First-principles data

At the PBE0-D3(BJ)//ωB97X-D3(BJ) level, the gas-phase dissociative electron attachment e⁻ + InMePh → InMe + Ph⁻ (remark: not checked against measurements) shows a thermochemical threshold energy at 0 K of 0.61 eV.